| Compound | Symmetry | Method | Mean atomic volume [Å³ per atom] |
|---|---|---|---|
| Sr3SSe2 | Immm | PET-OMAD-S (machine-learned potential) | 29 |